Q: What does LDA give for an antiparallel bilayer of CdI2-type ZnBr2 on GaSe in AbbA AcB stacking (sites lettered from the bottom, anions in capitals, strained to a common lattice) (remark: not checked against measurements)?
A: The stacking energy relative to AbbA BaC is 48.27 meV per unit cell, the distance from the top atomic plane of the lower layer to the bottom atomic plane of the upper layer is 3.795 Å and the electrostatic potential jump from the vacuum below to the vacuum above is 32.2 mV.

Task: estimate the PBEsol ΔSCF on r2SCAN+rVV10 geometries result for a Cl atom (bonded to Mo; one of 2 alike) of intact adsorbed MoO2Cl2 on bare zinc-blende ZnS(110) (coverage = 0.82/nm2) (remark: not checked against measurements; less sure, as electrons probably drifted into a level that the hole pulls down).
Answer: Cl 2p3/2 binding energy shift relative to Cl bonded to Mo in gas-phase MoO$_{2}$Cl$_{2}$ -2.30 eV

Q: What does ωB97M-V//r2SCAN+rVV10 give for the reaction BCl3 → BCl2* + Cl* (dissociative adsorption) on bare Al$_{2}$O$_{3}$(0001) (α phase) (1.37 nm² simulation cell) (remark: r2SCAN+rVV10 missed its lab check on barriers; the product has a lower form)?
A: The activation energy of the reverse reaction is 0.17 eV.

Q: What does HSE06 ΔSCF on r2SCAN+rVV10 geometries give for a Cl atom (no bond to the surface; accepting 3 H bonds from O; one of 2 alike) of reacted SiH2Cl2 (split into SiH2 (on O) and 2 × Cl (with no bond to the surface)) on (111) facet of MgO, hydroxylated to 13.1 bridging OH per nm² (coverage = 1.09/nm2) (remark: not checked against measurements; other products may be lower)?
A: The Cl 2p3/2 binding energy shift relative to Cl bonded to Si in gas-phase SiH$_{2}$Cl$_{2}$ is -6.41 eV.

Q: What does binary-encounter-Bethe (BEB) theory on G0W0 levels//ωB97X-D3(BJ) give for gaseous SnH2(OMe)2 (name: dihydridodimethoxotin) (remark: not checked against measurements)?
A: The peak position of the electron-impact ionization cross section is 76 eV.

Q: What does r2SCAN give for an O atom (bonded to 2 In and 2 Zn; to 2 In and 3 Zn without the defect; 2.38 Å from the defect) at interstitial H (charge -1; as a hydroxyl; nearest metals Zn at 2.5 Å, Zn at 2.6 Å, Zn at 2.7 Å, Zn at 2.8 Å and Zn at 2.9 Å) in amorphous In-Zn-O with In:Zn = 1:2 (remark: not checked against measurements; a learned potential made the glass; it may ionize in a larger cell; metals trap two of the electrons, and in HSE06 such forms are almost never as stable as charge +1; includes a lasting rearrangement of the glass; without the cell's charged background, about 0.2 eV higher per unit of positive charge; with the core hole its sign may differ)?
A: The ΔE$_{B}$(O 1s, initial state) with respect to the pristine-film O average is 0.14 eV and the initial-state O 1s core-level binding energy shift relative to the same atom in the defect-free structure is -0.22 eV.

Task: estimate the HSE06-D3(BJ)//r2SCAN+rVV10 with a CCSD(T) cluster correction result for the etch step (*O)SiF3 + HF(g) + H2O(g) → *OH + H2O(g) + SiF4(g) (HF breaking the last Si-O back bond, with H2O as the proton's relay; once the site has reacted with 2 HF) on hydroxylated α-quartz SiO$_{2}$(10$\bar{1}$0) with 7.6 vicinal silanols nm⁻² (lateral cell size: 1.31 nm²) (remark: r2SCAN+rVV10 missed its lab check on barriers; a higher saddle may lie on the way; a lower path may exist; the saddle covers only a later part of the step; the saddle covers only part of the step).
Answer: energy barrier for the back reaction from the adsorbed product complex 1.06 eV

Q: What does r2SCAN molecular dynamics give for one impact of a neutral 15 eV Ar atom on rearranged form of bare β-Si3N4(0001) (incident along the normal, aimed at a point 0.1 Å from the highest atom, which is N, on a line that passes 0.10 Å from N at the top and 1.47 Å from Si 0.6 Å below the top, slab at 0 K, depths below the host's highest atom, negative above it) (remark: one trajectory, not a mean)?
A: The depth of the impinging particle after 1.3 fs of simulation time is -3.39 Å, the depth of the impinging particle after 8.9 fs of simulation time is -2.74 Å, the depth of the impinging particle after 16.8 fs of simulation time is -2.09 Å, the depth of the impinging particle after 25.9 fs of simulation time is -1.46 Å, the depth of the impinging particle after 50.4 fs of simulation time is -0.85 Å and the depth of the impinging particle after 92.4 fs of simulation time is -1.02 Å.

Q: What does r2SCAN give for an O atom (of a hydroxyl; neighbours In at 2.23 Å (which has 6 O), In at 2.24 Å (5 O), In at 2.35 Å (6 O); H at 1.027 Å; 1.03 Å from the defect) at interstitial H (charge -1; as a hydroxyl; nearest metals In at 2.3 Å, In at 2.4 Å, In at 2.7 Å, In at 2.9 Å and In at 2.9 Å) in amorphous In-Ga-O with In:Ga = 3:1 (remark: such values missed their lab check; a learned potential made the glass; metals trap two of the electrons, and in HSE06 such forms are almost never as stable as charge +1)?
A: The ¹⁷O quadrupole coupling C_Q (eQV_zz/h) is -3.11 MHz and the asymmetry parameter η of the electric field gradient tensor is 0.36.

Q: What does ωB97M-V//ωB97X-D3(BJ) give for the reactant complex of the gas-phase protolysis MoHCp2F + HF → MoCp2F2 + H2 (spin multiplicity 1) (remark: not checked against measurements)?
A: The enthalpy at 298 K with respect to the infinitely separated reactants is -68.0 kJ mol⁻¹.

Task: estimate the LAK with a full core hole on r2SCAN geometries result for an O atom (of a hydroxyl; neighbours Ga at 2.08 Å (which has 5 O), Ga at 2.10 Å (5 O), Ga at 2.14 Å (5 O); H at 0.970 Å; 0.97 Å from the defect) at interstitial H (charge +1; as a hydroxyl; nearest metals Ga at 2.5 Å, Ga at 2.5 Å, Zn at 2.5 Å, Zn at 2.5 Å and Ga at 2.6 Å) in amorphous Ga-Zn-O with Ga:Zn = 5:1 (broadened by 1 eV, energy scale aligned to the experimental peak of ZnO) (remark: such values missed their lab check; a learned potential made the glass; includes a lasting rearrangement of the glass).
Answer: O K-edge absorption onset at a cross section of 0.25 Mb 534.19 eV, O K-edge XAS centroid (528–548 eV) 539.67 eV, oxygen K-edge absorption peak energy (1st of 2 peaks) 535.9 eV and O K-edge XAS peak position (peak 2 of 2) 544.5 eV

Q: What does rev-vdW-DF2 give for the reaction 40/13 ZrAl3(s) + Zr(N(CH3)2)4(g) → 17/13 Al4C3(s) + 4 AlN(s) + 53/13 ZrC(s) + 12 H2(g) (remark: this method missed its lab check, putting depositions too far uphill)?
A: The ΔE$_{rxn}$ (electronic) is -10.34 eV, the ΔG$_{rxn}$ (200 °C, each gas at 1 bar) is -18.18 eV, the ΔG$_{rxn}$ (300 °C, each gas at 1 bar) is -19.25 eV and the ΔG$_{rxn}$ (400 °C, each gas at 1 bar) is -20.35 eV.

Task: estimate the RPBE on rescaled r2SCAN geometries result for a self-supporting film (orientation (110), thickness 0.7 nm) of cubic Nb (Im$\bar{3}$m) (3 atomic layers thick, top surface covered by an ordered oxygen overlayer at 6.4 atoms nm⁻², T = 300 K, current ∥ [1$\bar{1}$$\bar{1}$]) (remark: not checked against measurements).
Answer: ballistic conductance per unit width at E − E$_{F}$ = -0.2 eV 8.31 G₀/nm, ballistic conductance per unit width at E − E$_{F}$ = -0.1 eV 8.51 G₀/nm, ballistic conductance per unit width at E − E$_{F}$ = +0.1 eV 7.96 G₀/nm and ballistic conductance per unit width at E − E$_{F}$ = +0.2 eV 8.09 G₀/nm

Task: estimate the optB86b-vdW on r2SCAN geometries result for the $\mathrm{K_{Si}}$ defect in hexagonal TaSi$_{2}$ (P6$_{2}$22) (Δμ$_{i}$ ≤ 0 and vacancy E$_{f}$ ≥ 0 as the only bounds on the rich limits, no limits from other compounds) (remark: not checked against measurements).
Answer: dissolution energy of K from bulk K (Ta-rich) 5.45 eV and dissolution energy of K from bulk K (Si-rich) 6.13 eV

Task: estimate the RPBE//rev-vdW-DF2 result for H$_{2}$ adsorbed on the Si-terminated NiSi$_{2}$(111) surface pre-covered by 7.8 Cl nm⁻² (periodic surface cell of 1.15 square nanometres) (remark: the same calculation in rev-vdW-DF2 missed its lab check on clean surfaces).
Answer: E$_{ads}$ (negative if bound) 0.00 eV and adsorption energy penalty vs. the clean surface (positive = weaker binding) -0.01 eV

Task: estimate the HSE06 result for the $\mathrm{Br_{O}}$ defect in trigonal YOF (remark: the carriers may be the host's own; the host's gap may be too narrow; this method missed its lab check).
Answer: (1+/0) level relative to the valence band maximum 5.57 eV and (1+/0) level's depth below the conduction band minimum 1.07 eV